DFT results

GGA-PBEsol predicts that CsCuNa2S2 (space group I4/mmm) has an average electron effective mass of 0.34 m_0.
r²SCAN+D3(BJ)-ATM predicts that the point defect P_{S} (site 5 of 5) in Hf2S5Se3Zr2 (space group P3m1) (1 in 15) (remark: doubtful: the cell isn't fully relaxed) has a substitution energy of 3.04 eV.
r²SCAN+SOC predicts that the point defect Nb_{Zr} (6-fold site) in AlN2Zr3 (space group P63/mmc) (1 in 24) has an average DOS within approximately ±0.4 eV of the Fermi level of 0.403 states/eV per atom.
r²SCAN+rVV10 gives AlAs2In2P (space group Pm) (remark: doubtful: it includes the strain energy of another functional's geometry) a ΔH_f of -0.42 eV atom⁻¹.
GGA-PBEsol predicts that the (110) surface plane of Mo3Ta (space group Fm-3m) (11.2 Å film) has an average DOS within approximately ±0.2 eV of the Fermi level of 0.763 states/eV per atom.
MACE-MPA-0 (machine-learned potential) gives the (001) surface plane of GdLuO3 (space group Pnma) (8.4 Å film) a surface energy per unit area of 1.36 J/m².
MACE-MPA-0 (machine-learned potential) predicts that the point defect Se_{P} (next to 1 B) in BGaPSb (space group Cm) (1 in 6) has a substitution energy of 0.33 eV.
rVV10 gives Mo substituting for V in Nb6VAl (space group Pm-3) (1 in 4) (remark: doubtful: it includes the strain energy of another functional's geometry) a substitution energy of -0.17 eV.
HSE predicts that a neutral Zn-on-Se antisite (site 3 of 3) in ZnAl2Se3Te (space group P1) (35-atom cell) has an average outward breathing displacement of the defect's nearest neighbours of -0.079 angstrom and a displacement d_max of the most displaced host atom of 0.867 angstrom.
HSE predicts that the point defect Cl_{O} in Cs2IrKO6 (space group Fm-3m) (1 in 24) (remark: doubtful: the cells may be in different spin or electronic states, so their differences needn't come from the stated change) has a computed width of the largest electronic gap close to E_F of 1.118 eV and a computed HOMO-LUMO energy gap ΔE_HL of 1.118 eV.
r²SCAN+D3(BJ) gives Nb2Sn3S10 (space group C2/m) an average interlayer spacing of 5.802 angstrom.
MGGAC predicts that the neutral point defect V_{Te} (site 2 of 2) in Rh2Te (space group P31m) (27-atom cell) has an average DOS within approximately ±0.4 eV of the Fermi level of 0.758 states/eV per atom.
vdW-DF2 gives the neutral point defect O_{i} in double perovskite La2LiO6Ru (40-atom cell, from the pure elements) (remark: not the ground state; doubtful: it includes the strain energy of another functional's geometry) a defect formation energy of 2.08 eV.
rMGGAC gives Al2Y3Zn (space group P-3m1) an average DOS within approximately ±0.4 eV of the Fermi level of 0.414 states/eV per atom.
rev-vdW-DF2 gives a 2D form of simple hexagonal graphite (C) (2 layers) a cleavage energy of 0.31 J/m².
GW (G₀W₀@r²SCAN) gives Mg6S5Se (space group C2/m) a computed width of the largest electronic gap close to E_F of 4.135 eV and a computed HOMO-LUMO energy gap ΔE_HL of 4.135 eV.
r²SCAN gives the neutral point defect V_{O} (next to 2 Fe and 1 Zr) in Fe2O5Zr (space group Cmcm) (48-atom cell) (remark: doubtful: the moment doesn't fit the electron count, so bands are partly filled on this k-mesh) a computed width of the largest electronic gap close to E_F of 1.114 eV and a computed HOMO-LUMO energy gap ΔE_HL of 0.000 eV.
HSE predicts that the (10-10) surface of Au7Ag2 (space group P-31m) (8.6 Å film) has a computed band gap E_g of 0.00 eV.
GGA-PBEsol gives GaGe4Ni2Sc4 (space group C2/m) an elastic-constant Debye temperature T_D of 427.4 K.
HSE gives the (101) surface of Ag2HgBr4 (space group I-42m) (5.4 Å film) a computed band gap E_g of 3.17 eV.
HSE gives the (100) surface of YAuCuSi2 (space group I-4m2) (12.1 Å film) (remark: doubtful: it includes the strain energy of another functional's geometry) a surface energy per unit area of 1.52 J/m².
HISS predicts that the (100) surface plane of AlLaZn (space group Pnma) (11.5 Å film) has an average DOS within approximately ±0.2 eV of the Fermi level of 0.473 states/eV per atom.
r²SCAN gives the (100) surface plane of CoGe2Y (space group Cmcm) (8.2 Å film) an average DOS within approximately ±0.2 eV of the Fermi level of 0.719 states/eV per atom.
GGA-PBEsol gives the point defect Si_{C} (next to 6 Sc) in CScSeY (space group P-3m1) (1 in 8) an average DOS within approximately ±0.4 eV of the Fermi level of 0.179 states/eV per atom.
HSE gives the point defect P_{Te} in Pd9Sc2Te (space group P4/mmm) (1 in 4) an average DOS within approximately ±0.4 eV of the Fermi level of 0.275 states/eV per atom.
HSE predicts that In4Sn4Bi3Sb (space group P3m1) (remark: doubtful: it includes the strain energy of another functional's geometry) has a mixing energy relative to InSnSb and InSnBi in the P3m1 structure of 1.835 meV/atom.
HSE predicts that the (010) surface plane of PtSrZn (space group Pnma) (8.9 Å film) has a computed band gap E_g of 0.00 eV.
rVV10 gives the neutral point defect V_{Te} (site 2 of 4) in Mo3S4TaTe4 (space group Pm) (24-atom cell, from the pure elements) a defect formation energy of 1.90 eV.
HSE gives the (100) surface plane of AsInO4 (space group I41/amd) (10.3 Å film) a mean distance to the closest neighbouring atom of 1.777 angstrom, a slab thickness d between the centres of the outermost atoms of 9.376 angstrom and a shortest nearest-neighbor distance of 1.678 angstrom.
r²SCAN predicts that Sb substituting for Cu (site 1 of 2) in Cu3AsS4 (space group Pmn21) (1 in 12) has a substitution energy of 1.85 eV.
MEAM (force field) gives the (001) surface plane of Pd5V2 (space group C2/c) (7.0 Å film) a surface energy per unit area of 2.28 J/m².
r²SCAN gives Cm3CdO4 (space group Pm-3m) (remark: not the ground state) a highest zone-center phonon frequency of the computed cell of 323.2 cm^-1, a largest atomic spin magnetic moment of 6.589 Bohr magnetons and a CmO–CdO mixing enthalpy (both reference phases in space group Fm-3m) of -7.095 meV/atom.